Crystal, Symmetry, Case, Functional, Result
In5AsP4, No. 82, temperature: 300, Boltzmann equation in r2SCAN+rVV10, "average κ_lat (r2SCAN+vdW, 300 K) 39.1 W m-1 K-1; minimum over directions of the lattice thermal conductivity κl at room temperature from r2SCAN Boltzmann transport 36.51 W m-1 K-1; r2SCAN Boltzmann-transport lattice thermal conductivity anisotropy (highest/lowest direction) at room temperature 1.11; mean phonon Γ/ω at room temperature (r2SCAN BTE) 0.58 %; off-diagonal fraction κOD/κL at room temperature (BTE, r2SCAN) 0.28 %"
Tl3PbZrTe4I, No. 76, temperature: 300, r2SCAN+rVV10, lattice thermal conductivity κL in the c direction at room temperature from the phonon BTE with the r2SCAN functional 0.45 W m-1 K-1
NaPrP2S6, No. 14, -, r2SCAN, bulk modulus B0 29 GPa
Zn3TiVN5, No. 4, -, r2SCAN, theoretical bandgap 2.35 eV
NaCd2InS4, No. 121, -, r2SCAN, bulk modulus B0 49 GPa
VBO4, P3121, -, r2SCAN, volume per atom 11.8 Å^3/atom
Fe5Co2Ni, No. 123, -, r2SCAN, theoretical density 8.25 g/cc; formation energy with respect to competing phases 20 meV atom⁻¹; crystal binding energy relative to isolated atoms 4.81 eV per atom; electronic DOS g(EF) 0.56 per eV per atom
LuCuTe2(01-13) surface, No. 156, -, r2SCAN, specific surface energy 0.32 J/m^2
BiScS3, No. 62, -, r2SCAN, volume per atom 23.7 Å^3/atom
orthorhombic perovskite copper(II) selenite, -, -, r2SCAN+U, MFP above which phonons contribute half of κL at room temperature from the Boltzmann transport equation with r²SCAN+U 21.9 nm; four-phonon scattering fraction for heat-carrying modes at room temperature from the Boltzmann transport equation with r2SCAN+U 8.0 %
LaPd, No. 221, -, r2SCAN, volume per atom 24.7 Å^3/atom
Cu2HfTe3, No. 12, -, r2SCAN+rVV10, enthalpy of formation -0.44 eV per atom